Computed values

## TaVPd2Si4 in P4/mmm, No. 123
PET-MAD-S 1.6 (machine-learned potential) results
elastic tensor component C44: 74.54 GPa
Poisson's ratio (Hill): 0.363

## YTiNi4Ga2 in P-6m2, No. 187
SevenNet-l3i5 (machine-learned potential) results
elastic tensor component C44: 28.58 GPa
Poisson's ratio (Hill): 0.381
v_L (polycrystal): 5.030 km/s
isotropic aggregate V_S: 2.209 km/s
θ_D^el: 301.4 K

## Ca2TeF2 in I4/mmm, No. 139
PET-MAD-S 1.6 (machine-learned potential) results
elastic tensor component C44: 24.04 GPa
Poisson's ratio (Hill): 0.249
v_L (polycrystal): 4.978 km/s
isotropic aggregate V_S: 2.878 km/s
θ_D^el: 352.6 K

## Ge6SSe4Te in P3m1, No. 156
PET-OMat-S (machine-learned potential) results
elastic tensor component C44: 26.12 GPa
Poisson's ratio (Hill): 0.258
v_L (polycrystal): 3.373 km/s
isotropic aggregate V_S: 1.925 km/s
θ_D^el: 220.2 K

## MgHg4Se2Te3 in I-4m2
SevenNet-0 (machine-learned potential) results
elastic tensor component C44: 14.00 GPa
Poisson's ratio (Hill): 0.379
v_L (polycrystal): 2.688 km/s
isotropic aggregate V_S: 1.188 km/s
θ_D^el: 123.7 K

## MgScAu2Si2 in P-6m2
PET-OMAD-S (machine-learned potential) results
elastic tensor component C44: 44.54 GPa
Poisson's ratio (Hill): 0.284
v_L (polycrystal): 4.558 km/s
isotropic aggregate V_S: 2.504 km/s
θ_D^el: 322.6 K

## ordered Ge0.1Sn0.9 in R3m, No. 160
GFN1-xTB (tight binding) results
elastic tensor component C44: 16.50 GPa
Poisson's ratio (Hill): 0.363
H_V (empirical estimate): 2.684 GPa
v_L (polycrystal): 3.804 km/s
isotropic aggregate V_S: 1.763 km/s
θ_D^el: 184.1 K

## Sr2TlInCl6 in R3, No. 146
MACE-MPA-0 (machine-learned potential) results
elastic tensor component C44: 9.09 GPa
max. Γ phonon freq. (computed cell): 215.3 cm-1
Poisson's ratio (Hill): 0.340
v_L (polycrystal): 2.852 km/s
isotropic aggregate V_S: 1.405 km/s
θ_D^el: 143.3 K